Simulation summary

Within DFT-r2SCAN, H at an interstitial site near the interface between HfO₂/SiO₂ and strained Si₀.₇₅Ge₀.₂₅(001) (in-plane lattice parameter of Si) (0.3 Å into the amorphous SiO2 from interface 4, the lower (001) face of Si0.75Ge0.25 against SiO2, bonded to 1 O at charge +1, bonded to 1 Si at charge -1) (remark: one site in one model; one charge is only metastable; not converged with the cell's size; its depth differs with its charge; the same calculation in HSE06 missed its lab check) is found to have a transition level above valence band of Si0.75Ge0.25 (+1/-1) of -0.12 eV.

Within TASK, near-interface V_Si in a SiO₂/Si₀.₇₅Ge₀.₂₅(001) stack (Si₀.₇₅Ge₀.₂₅ strained to Si) (0.9 Å into Si₀.₇₅Ge₀.₂₅ from interface 1, local environment 2 O + 2 Si) (remark: one site in one model; the defect moves or rebonds away from this site; includes a wider rearrangement of the stack; not converged with the cell's size; the same calculation in HSE06 missed its lab check) is found to have a transition level above valence band of Si0.75Ge0.25 (0/-1) of 0.49 eV.

Au on Si's site near the interface of pseudomorphic Si0.75Ge0.25 on Si(001) (2.0 Å on the Si side of interface 1, site bonded to 4 Si atoms) was studied in HISS (remark: one site in one model), where its transition level above valence band of Si0.75Ge0.25 (+1/0) equals 0.09 eV, its transition level above valence band of Si0.75Ge0.25 (0/-1) equals 0.50 eV and its transition level above valence band of Si0.75Ge0.25 (-1/-2) equals 1.07 eV.